compound, functional, remark, log10 of the forward rate constant in s⁻¹ at 200 °C, log10 of the forward rate constant in s⁻¹ at 300 °C, log10 of the forward rate constant in s⁻¹ at 400 °C, "log10 kb (s⁻¹ per site, unit coverages) at 300 °C"
surface reaction CH3CHOH_ads → CH2CHOH_ads + H_ads on single-crystal Ru(0001), harmonic transition-state theory on rev-vdW-DF2, this method missed its lab check on barriers, 9.6, 10.2, 10.7, 5.7
surface reaction CHCCHCHCC_ads → CCCHCHCC_ads + H_ads on single-crystal Mo(110), harmonic transition-state theory on rev-vdW-DF2, this method missed its lab check on barriers, 3.0, 4.8, 6.1, 4.4